Computed values

When PtAgSb6 (C2/m, #12) is calculated with r2SCAN+rVV10, the per-atom electron population of the occupied Pt(5d) states is 9.0, the occupied Pt 5d band center relative to the Fermi level is -4.24 eV, the per-atom electron population of the occupied Ag(4d) states is 9.7, the occupied Ag 4d band center relative to the Fermi level is -5.46 eV, the per-atom electron population of the occupied Sb(5s) states is 1.8 and the occupied Sb 5s band center relative to the Fermi level is -9.55 eV.

We ran r2SCAN+U on BiCoIrO6 (P4_2nm, #102) and found that its m*_DOS (electrons) is 0.27 m0, its N_C (300 K) is 3.5e+18 cm^-3, its energy distance to the next-lowest conduction band with the same spin orientation is 0.06 eV, its hole eff. mass is 6.9 m0, its m*_DOS,h is 13 m0 and its VB effective density of states at room temperature is 1.1e+21 cm^-3.

We ran r2SCAN+rVV10 on CsPaCl5 (C2/c, #15) and found that its total magnetic moment per atom is 0.00 μ_B/atom.

We ran r2SCAN meta-GGA on LaPdGe2 (Cmcm, #63) and found that its small-sphere absorption in water over the 400–700 nm range is 18 μm²/μm³ and its small-sphere absorption in water over the 700–1350 nm range is 6.4 μm²/μm³.